r2SCAN+rVV10 gives monoclinic U2Tl3NaTe6 (C2/m) a density of states at the Fermi energy of 0.18 per eV per atom.